Simulation summary

## β-Si3N4(0001) with 6.0 NH2 and 6.0 NH per nm², band of the C-C stretch of CH2 bonded to C and Si (mixed with the rock of CH3 bonded to C; the higher in wavenumber of 2 such; one mode per cell) at the reacting site after the step N-H* + Si(nPr)(OMe)3 → N-Si(nPr)(OMe)2* + MeOH, 1.5 nm² cell
r2SCAN+rVV10 results
remark: not checked against measurements; the product may have lower forms
out-of-plane IR intensity per cell: 8.4 km/mol

## (0001) surface of α-quartz SiO₂ bearing 9.7 geminal silanols per nm², band of the O-H stretch of hydrogen-bonded OH bonded to Hf and Si (one mode per cell) at the reacting site after the step O-H* + HfCl4 → O-HfCl3* + HCl, 1.4 nm² per periodic cell
GGA-PBEsol results
remark: not checked against measurements; the product may have lower forms
out-of-plane IR intensity per cell: 23 km/mol

## otherwise hydrogen-saturated 2×1 silicon (001) surface, band of the antisymmetric Si-H stretch of SiH3 bonded to C (mixed with the antisymmetric Si-H stretch of SiH3 bonded to Si; one mode per cell) at the reacting site after the step Si2H6(g) → SiH3* + SiH3* (at the two atoms of one dimer (bare Si and bare C)), 2.4 nm² per periodic cell
r2SCAN+rVV10 results
remark: not checked against measurements; the product may have lower forms
out-of-plane IR intensity per cell: 0.1 km/mol